Calculated properties

[TM] Cr2Ag2SbS6 (C2/m) (remark: doubtful: the gap is so narrow that the bands may be inverted): reciprocal of the direction-averaged inverse hole effective mass = 0.983 mₑ
[r2SCAN meta-GGA] Ag2Ga2STe3 (C2): reciprocal of the direction-averaged inverse hole effective mass = 0.221 mₑ, Hill shear modulus = 18.00 GPa, E_VRH = 48.19 GPa, Poisson's ratio (Hill) = 0.338, vL (polycrystal) = 3.599 km s⁻¹, polycrystalline transverse sound velocity = 1.779 km s⁻¹